crystal; space group; case; functional; remark; result
Se vacancy in free-standing puckered monolayer GeSe; -; -; r²SCAN+rVV10; not checked against measurements; "charge-neutral formation energy relative to the elemental solid of Se 1.94 eV; E_form of the neutral defect, Ge-rich 1.77 eV; E_form of the neutral defect, Se-rich 1.94 eV"
4H-SiC; -; H in an interstitial position neighboring a Be substitutional on Si, on the quasi-cubic site of Si, net spin 1 μB at charge 0 and 0 μB at charge -1, in a metastable form at charge -1; HISS; -; "ΔQ (0/-1) 1.11 amu^½ Å; maximum atomic displacement between charge states 0 and -1 0.23 Å"
diamond-cubic Ge; Fd-3m; B on Ge's site next to interstitial H, at the measured lattice, charge 0, C3v symmetry, local vibrational mode: the 3rd highest of 4; r²SCAN; less sure, as it changed much in a smaller cell; "harmonic frequency shift on replacing the defect's hydrogen with deuterium -7.5 cm-1; ν(H)/ν(D) (harmonic, H → D at the defect) 1.015; harmonic vibrational frequency shift on substituting ¹⁰B for the defect's ¹¹B 22.4 cm-1"
amorphous In-Ga-Zn oxide (In:Ga:Zn = 2:1:2); -; "Ga atom (bonded to 4 O; 3.23 Å from the defect) at an O vacancy (charge +2; the missing O was bonded to 2 In, 1 Ga and 1 Zn; nearest metals Ga at 2.1 Å, Zn at 2.4 Å, In at 2.4 Å, In at 2.6 Å and Ga at 3.2 Å)"; LAK on r²SCAN geometries; "such values missed their lab check; a learned potential made the glass"; nuclear quadrupole coupling constant C_Q of ⁷¹Ga -23.5 MHz
amorphous Ga-Zn oxide (Ga:Zn = 5:1); -; "O atom (bonded to 2 Ga and 1 Zn; 3.93 Å from the defect) at an O vacancy (charge 0; the missing O was bonded to 3 Ga; nearest metals Ga at 1.6 Å, Ga at 1.6 Å, Ga at 2.3 Å, Ga at 3.3 Å and Ga at 3.7 Å)"; r²SCAN; "such values missed their lab check; a learned potential made the glass; the sign means little, as η is near 1"; "C_Q(¹⁷O) -5.42 MHz; asymmetry parameter of the nuclear quadrupole interaction 0.99"
2H-MoS2; -; Br substitutional on S, in the growth that favours it most, with chemical potentials relative to the elements of -1.3 eV for Br and -1.49 eV for S; r²SCAN+rVV10 with HSE06 band edges; not checked against measurements; "ΔEf(q = +1) with the Fermi energy at the VBM 0.57 eV; ΔEf(q = 0) with the Fermi energy at the VBM 1.58 eV; ΔEf(q = -1) with the Fermi energy at the VBM 2.97 eV; formation energy (EF = Eg/2) 1.31 eV"
hydrogenated amorphous silicon carbide (SiC:H) with 42% H (modelled as Si40C44H60); -; reaction Si-CH3 + H2 → Si-H + CH4 of one molecule with one Si-CH3 bond, at one 1.88 Å bond picked for a low transition state and for a low product, with the attacked Si bonded to 2 C and 2 Si, and the leaving C to 3 H and 1 Si at angles of 108°, 109° and 114° to the bond; transition-state theory on r²SCAN+rVV10; "not checked against measurements; the glass is a bond-switching model; other bonds change too; no tunnelling or back reaction"; "log10 prefactor (s⁻¹, incl. ZPE term, 25 °C) 13.3; log10 of the first-order rate constant in s⁻¹ at 400 °C for a molecule adjacent to the bond -2.6; log10(r/s⁻¹) for the per-bond rate r at 400 °C and an equilibrium gas pressure of 1 bar -12.8; log10 prefactor (s⁻¹, incl. ZPE term, 400 °C) 12.8; log10 of the first-order rate constant in s⁻¹ at 900 °C for a molecule adjacent to the bond 3.7; log10(r/s⁻¹) for the per-bond rate r at 900 °C and an equilibrium gas pressure of 1 bar -4.4"
anatase cell of 8 TiO2 units in which aluminum replaces 2 of the titanium atoms and 1 oxygen atom is missing; -; lowest arrangement found, (001) film at 0% biaxial strain, space group P-1, the ideal anatase cell's axes a ≤ b; GGA-PBEsol; "the same calculation in PBEsol on the r2SCAN+rVV10 structure missed its lab check; the anatase cell is partly reconstructed"; "optical dielectric constant along the a axis 5.44; high-frequency relative permittivity ε∞ in the b direction 5.44; optical permittivity ε∞ along c 5.52"